Calculated properties

calcium palladium aluminum silicide (CaPdAlSi2) [I-4m2], (100) slab, 6.1 Å thin film by N12 -> WF 3.98 eV